When cubic LiAg2Si (space group No. 225) is calculated with MS1, the calculated band gap is 0.00 eV. We ran DD-r²SCANH+SOC on orthorhombic Sr2Y2AgAuSe2Te4 (space group No. 38) and found that its calculated band gap is 1.64 eV. We ran PBEsol on cubic Cs3As (space group No. 225) and found that its calculated band gap is 0.82 eV. When ZrPdSn (space group F-43m) is calculated with GW (G0W0 from PBEsol), the calculated band gap is 0.70 eV. When tetragonal NaLaHfO4 (space group No. 129) (constrained to the NaLaTiO4 lattice) is calculated with DD-r²SCANH, the calculated band gap is 5.92 eV. We ran HISS on monoclinic Pb2CrSbO6 (space group No. 12) and found that its calculated band gap is 3.61 eV. When cubic Ti7InN2 (space group No. 225) is calculated with AM05, the calculated band gap is 0.00 eV. We ran r2SCAN on CdGaSbSe (space group R3m) (-3% biaxial strain in the (0001) plane, other dimensions held) and found that its calculated band gap is 0.65 eV.